DFT results

Task: estimate the HSE06 ΔSCF on r2SCAN geometries result for Ge on La's site in hexagonal La2O3 (space group P-3m1) (charge -3, atom: Ge with 2 O at 2.00 to 2.09 Å and 2 La at 3.15 to 3.24 Å, part of the defect) (remark: such values missed their lab check).
Answer: Ge 2p BE shift referenced to the germanium-on-lanthanum defect with charge +1 -3.01 eV

Q: What does r2SCAN ΔSCF on HSE06 geometries give for a Ge atom (bonded to 2 Si at 2.40 to 2.65 Å and 2 Ge at 2.45 to 2.51 Å; 2.1 Å from the defect's centre; 4.6 Å into the Si0.5Ge0.5 from the interface) at a Ge vacancy (charge -2; 3.5 Å into the Si0.5Ge0.5 from the interface) in a stack of commensurately grown Si0.5Ge0.5 on the (001) surface of silicon (remark: atoms' shifts narrowly missed their lab check; one small model of the interface)?
A: The Ge 2p core-level shift relative to the same atom in the defect-free structure is -0.85 eV.